Simulation summary

1. LiPdIn2 (space group Fm-3m): r²SCAN highest lattice vibrational frequency 331 cm-1, average phonon wavenumber 154 cm-1, Debye temperature from the mean phonon frequency 295 K, maximum phonon gap width Δω_max 159 cm-1, zero-point vibrational energy (ZPVE) 28.6 meV atom⁻¹, isochoric specific heat capacity (298 K) 0.273 J/g·K